r²SCAN+rVV10 gives Cl7 Na3 Tc1 (Cm, #8) a mean Bader charge (Na) of 0.89 e, a mean Bader charge (Tc) of 1.73 e and a mean Bader charge (Cl) of -0.63 e.
r²SCAN gives NbNiB3 (Cmcm) a mean Bader charge (Nb) of 1.47 e, a mean Bader charge (Ni) of 0.25 e and a mean Bader charge (B) of -0.57 e.
r²SCAN predicts that Al2 Ni3 Ti1 (P4/mmm, #123) has a mean Bader charge (Ti) of 1.28 e, a mean Bader charge (Ni) of -1.68 e and a mean Bader charge (Al) of 1.88 e.
r²SCAN predicts that Pd4 Pt1 Sb3 Sr2 (P$\bar{4}$m2, #115) has a mean Bader charge (Sr) of 1.44 e, a mean Bader charge (Pd) of -0.56 e, a mean Bader charge (Pt) of -0.70 e and a mean Bader charge (Sb) of 0.02 e.